Calculated properties

compound, space group, system, method, result
diamond cubic Si, Fd-3m, "Ge on Si's site next to S on Si's site, charge +1, spin 1/2, about C3v symmetry, nucleus: S with 3 Si at 2.34 Å, part of the defect, 2.87 Å from the atom with the most spin", DFT-HSE06, ³³S quadrupolar coupling constant CQ 15.3 MHz; η 0.00; Voronoi atomic spin population ρ 0.056 electrons; l = 0 projected spin population in the atom's PAW sphere 0.034 electrons; p-projected spin magnetization within the atom's PAW sphere 0.001 electrons; atomic d spin population ρd (PAW sphere) 0.002 electrons
C, Fd-3m, "S on C's site next to S on C's site, charge -1, spin 1/2, about Cs symmetry, nucleus: S with 6 C at 1.66 to 2.10 Å and 1 S at 2.35 Å, part of the defect and with the most spin", PBEsol on HSE06 geometries, ³³S quadrupolar coupling constant CQ 31.0 MHz; Voronoi atomic spin population ρ 0.243 electrons